Calculated properties

- V_O with added S near the a-HfO2/a-SiO2 interface, a-HfO2 side of interface 1, d = 0.3 Å: TASK (remark: one site in one model; a metastable level in HSE06; the glass itself may hold the carrier; the passivant doesn't stay bonded at the defect; includes a wider rearrangement of the stack; an unsure charge correction; the same calculation in HSE06 missed its lab check) thermodynamic transition level ε(+5/+4) relative to the valence band maximum of amorphous HfO2 0.60 eV